DFT results

bare Ru(0001) vs. methylated a-SiO₂ as a SiOCH model (2.8 nm⁻² Si-CH₃, 1.4 nm⁻² OH), initial uptake of bis(cyclopentadienyl)ruthenium after the inhibitor aniline (100 Pa; a full layer wherever it stays), precursor at 10 Pa / transition-state theory on r2SCAN+rVV10 (no better than guessing on published processes) (remark: this method missed its lab check on sticking probabilities; first steps on ideal surfaces, not a film's selectivity; one patch of a glass that a learned potential made; the slab may have a lower form; this approach missed its lab check on selectivity; uptake on Ru(0001) may be too high; uptake on SiOCH is rough) / log10 uptake rate on Ru(0001) minus log10 uptake rate on SiOCH at 150 °C: 23.9 / log10 uptake rate on Ru(0001) minus log10 uptake rate on SiOCH at 250 °C: 19.2 / log10 uptake rate on Ru(0001) minus log10 uptake rate on SiOCH at 350 °C: 16.0